With HISS, we obtain for interstitial O near the interface of amorphous Al2O3 on amorphous InGaZn4O7 (6.4 Å into the amorphous InGaZn4O7 from interface 2, bonded to 3 In at charge 0, bonded to 3 In at charge -2) (remark: one site in one model; includes a wider rearrangement of the stack; the defect moves or rebonds away from this site; not converged with the cell's size; its depth differs with its charge; the same calculation in HSE06 missed its lab check) a transition level above valence band of amorphous InGaZn4O7 (0/-2) of 2.40 eV.
With DFT (r2SCAN), we obtain for N-decorated O vacancy near the interface of amorphous HfO2 on amorphous InGaZn4O7 (within non-crystalline HfO2, 0.2 Å from interface no. 1) (remark: one site in one model; a metastable level in HSE06; includes a wider rearrangement of the stack; the same calculation in HSE06 missed its lab check) a transition level above valence band of amorphous InGaZn4O7 (+4/+3) of 0.97 eV and a transition level above valence band of amorphous InGaZn4O7 (+3/+2) of 0.71 eV.